Computed values

Within rSCAN, a substitutional In impurity at the Cd site (In<sub>Cd</sub>) in trigonal Cd<sub>2</sub>SrAs<sub>2</sub> in P-3m1 (sublattice concentration 1/12) (remark: doubtful: it includes the strain energy of another functional's geometry) is found to have an energy of substitution of 0.67 eV.